At the GGA-PBEsol level, Sr₂Pt₃ZnGe₄ (P-4m2) shows a density of states within about 0.2 eV of the Fermi level of 0.427 states/eV per atom. According to BEEF-vdW, NpAsTe (P4/nmm) (+1% uniaxial strain parallel to [001]) has a density of states within about 0.2 eV of the Fermi level of 1.775 states/eV per atom, a spin polarisation near the Fermi level of 89.41 %, a largest spin moment on one atom of 3.724 μB, an energy relative to the unstrained cell of 0.473 meV/atom and a uniaxial stress, positive in tension of 0.575 GPa. At the HSE level, BaLaC (P4/nmm) shows a density of states within about 0.2 eV of the Fermi level of 0.635 states/eV per atom. According to HSE, Y₂Ni₃InGe₄ (P-4m2) (remark: doubtful) has a density of states within about 0.2 eV of the Fermi level of 0.250 states/eV per atom. According to r²SCAN, PrNiO2 (P4/mmm) has a density of states within about 0.2 eV of the Fermi level of 0.682 states/eV per atom, a mean Fermi velocity of 1.044 10⁵ m/s, a spin polarisation near the Fermi level of 96.73 % and a largest spin moment on one atom of 1.928 μB. At the HSE level, MnCo (P4/mmm) (remark: not the ground state; doubtful) shows a density of states within about 0.2 eV of the Fermi level of 0.522 states/eV per atom, a spin polarisation near the Fermi level of -12.33 % and a largest spin moment on one atom of 2.925 μB. At the LDA level, CdAg₃ (Pm-3m) shows a density of states within about 0.2 eV of the Fermi level of 0.273 states/eV per atom and a mean Fermi velocity of 12.59 10⁵ m/s. At the r²SCAN level, Ba₂PtCuSb₂ (P-6m2) (+1.5% (0001) biaxial strain) shows a density of states within about 0.2 eV of the Fermi level of 0.466 states/eV per atom, an energy relative to the unstrained cell of 6.122 meV/atom and a mean in-plane stress, positive in tension of 2.137 GPa.